DFT results

compound & symmetry & system & functional & result & measured \\
\hline
WPb$_3$O$_6$ & R3 & - & vdW-DF-cx & density 9.68 g/cm³; energy above competing phases 41 meV/atom & - \\
Cr$_2$CsCl$_6$ & Cm & - & r²SCAN+U & net moment 0.0 μB per atom & - \\
Mn$_3$MgC$_4$ & P-43m & - & r²SCAN & energy of formation 0.5 eV per atom & - \\
Ir$_6$Hf$_2$B & Fm-3m & - & GGA-PBE & energy of formation -0.8 eV per atom & - \\
RuPSe & P21/c & - & r²SCAN & energy of formation -0.5 eV per atom & - \\
Sr2ScO3F & P4/nmm & - & r²SCAN+rVV10 & volume 15 Å³ per atom & - \\
BiTlF$_4$ & P4/mmm & - & r²SCAN & bulk modulus 66 GPa & - \\
VLaSrO$_4$ & I4mm & - & r²SCAN+U & net moment 0.0 μB per atom & - \\
Ir3Si & I4/mcm & compare: mixture & LDA & volume in LDA 13.38 Å³ per atom; formation energy in LDA -0.404 eV per atom & formation enthalpy -36.7 kcal/mol, or -0.398 eV/atom (298 K) \\
Sn$_2$Cs$_2$Se$_5$ & C2 & - & HSE & theoretical least direct gap 2.21 eV & - \\
BaRa$_2$TeO$_6$ & Pc & - & HSE & theoretical band gap 4.6 eV & - \\
GeSi$_2$O$_6$ & I-42d & start: r²SCAN & G0W0 from r²SCAN & least direct gap by G0W0 from r2SCAN 9.08 eV; excess of the least direct gap over the band gap by G0W0 from r2SCAN 0.00 eV & - \\